With HSE06 with spin-orbit coupling where it matters, at 300 K, we obtain for HgAl<sub>2</sub>Te<sub>4</sub> (I-42m) (carriers: holes) a density-of-states mass of the holes in HSE06 of 0.38 mₑ.